Simulation summary

* cubic tantalum(IV) carbide (TaC) (Fm3̄m, cubic), Ir_Ta: RPBE on r²SCAN geometries (remark: not checked against measurements) solution energy of Ir relative to bulk Ir and bulk Ta 4.24 eV
* tetragonal dititanium nitride (Ti₂N) (P4₂/mnm, tetragonal), Naᵢ: r²SCAN (remark: not checked against measurements) E_sol(Na) vs. bulk Na 6.16 eV
* Ni3Si (Pm-3m), Au on Ni's site, rich limits set by the pure elements or spontaneous vacancies, ignoring other compounds: PBEsol on r²SCAN geometries (remark: not checked against measurements) solution energy of Au under Ni-rich conditions, relative to bulk Au 1.37 eV, solution energy of Au under Si-rich conditions, relative to bulk Au 0.67 eV
* cubic tungsten mononitride (WN) (Pm3̄m, cubic), Ta_W, rich limits from the elemental reference phases or the onset of spontaneous vacancy formation, neglecting secondary compound phases: optB86b-vdW on r²SCAN geometries (remark: not checked against measurements) solution energy of Ta under W-rich conditions, relative to bulk Ta -0.98 eV, solution energy of Ta under N-rich conditions, relative to bulk Ta -2.07 eV